r2SCAN+rVV10 gives NiV₂Se₆ in No. 12 a field gradient Vzz (Ni) of -7.61 ×10²¹ V/m², a field gradient's asymmetry (Ni) of 0.20, a quadrupole coupling size (Ni) of 29.8 MHz, a highest NQR line (Ni) of 15.0 MHz, a field gradient Vzz (V) of 2.07 ×10²¹ V/m² and a field gradient's asymmetry (V) of 0.46.

r2SCAN meta-GGA predicts that InAlF₄ in No. 140 has a field gradient Vzz (In) of 2.08 ×10²¹ V/m², a field gradient's asymmetry (In) of 0.00, a quadrupole coupling size (In) of 38.8 MHz, a highest NQR line (In) of 6.47 MHz, a field gradient Vzz (Al) of -2.08 ×10²¹ V/m² and a field gradient's asymmetry (Al) of 0.00.

r2SCAN+rVV10 gives Ba2Pd4InBi3 in P-4m2 a field gradient Vzz (Ba) of -1.53 ×10²¹ V/m², a field gradient's asymmetry (Ba) of 0.74, a quadrupole coupling size (Ba) of 8.72 MHz, a highest NQR line (Ba) of 4.74 MHz, a field gradient Vzz (In) of -3.36 ×10²¹ V/m² and a field gradient's asymmetry (In) of 0.00.

r2SCAN meta-GGA gives La₂Bi₂Ti₃O₁₂ in No. 139 a field gradient Vzz (La) of 2.15 ×10²¹ V/m², a field gradient's asymmetry (La) of 0.00, a quadrupole coupling size (La) of 10.7 MHz, a highest NQR line (La) of 2.30 MHz, a field gradient Vzz (Bi) of -25.3 ×10²¹ V/m² and a field gradient's asymmetry (Bi) of 0.00.

r2SCAN meta-GGA predicts that Rb(HF)(H₂PO₄) in No. 33 has a field gradient Vzz (F) of 15.8 ×10²¹ V/m² and a field gradient's asymmetry (F) of 0.04.

r2SCAN+rVV10 predicts that barium ditelluride in No. 62 has a field gradient Vzz (Ba) of -2.33 ×10²¹ V/m², a field gradient's asymmetry (Ba) of 0.28, a quadrupole coupling size (Ba) of 13.3 MHz and a highest NQR line (Ba) of 6.72 MHz.

r2SCAN meta-GGA predicts that ZrPdIn₅ in No. 123 has a field gradient Vzz (Zr) of -3.36 ×10²¹ V/m², a field gradient's asymmetry (Zr) of 0.00, a quadrupole coupling size (Zr) of 14.3 MHz, a highest NQR line (Zr) of 4.29 MHz, a field gradient Vzz (Pd) of 0.33 ×10²¹ V/m² and a field gradient's asymmetry (Pd) of 0.00.

r2SCAN+U+rVV10 gives CsW3Br3Cl4 in P-31c a field gradient Vzz (W) of -34.2 ×10²¹ V/m², a field gradient's asymmetry (W) of 0.09, a field gradient Vzz (Br) of 20.8 ×10²¹ V/m², a field gradient's asymmetry (Br) of 0.22, a quadrupole coupling size (Br) of 155 MHz and a highest NQR line (Br) of 78.2 MHz.